First-principles data

Crystal; Space group; Case; Functional; Mean atomic volume [Å³ per atom]
rhombohedral ordered Hf1.5Zr1.5N; R32, rhombohedral; at a pressure of 9 GPa; DFT (r2SCAN); 16.8
Ca2WSeO8; P2/c; -; PET-OMAD-S+D3(BJ) (machine-learned potential); 12.2